{"formula": "ZnTe(110)/SiO2(100) [P41212]", "xc": "r2SCAN+rVV10", "shortest distance across [Å]": 1.83}
{"formula": "R-3m PtCoO2(0001) on Pn-3m SiC2N4(111)", "xc": "r2SCAN+rVV10", "shortest distance across [Å]": 2.00, "interface dipole [eV]": 0.609}